Formula	Symmetry	System	Theory	Remark	Result
B₂CS	I4̄2d	(110)-oriented surface, t_film = 10.2 Å	DFT-PBEsol	-	E_vac − E_VBM 5.16 eV
full-Heusler HfNi2Sn	Fm-3m	(110) surface, 4.4 Å film	hybrid DFT (HSE06)	doubtful: it includes the strain energy of another functional's geometry	specific surface energy 1.70 J/m2
ordered Hf₀.₇₅Zr₀.₂₅Ru	Pmmm	neutral Hf monovacancy (VHf) (site 2 of 2), periodic cell with 32 atoms	TM	-	mean density of states in a window of roughly ±0.4 eV centred on E_F 0.315 states/eV per atom
Zn7S6Te	R3m	-	hybrid DFT (HSE06)	-	calculated max. energy gap near E_F 1.114 eV; calculated highest occupied to lowest unoccupied eigenvalue gap 1.114 eV